First-principles data

r²SCAN+rVV10 shifted to the HSE06 gap run on AgC6F5 [Cmcm] finished: refractive index along the a axis at 589 nm = 1.90, nb(589 nm) = 2.04, refractive index nc at 589 nm = 1.65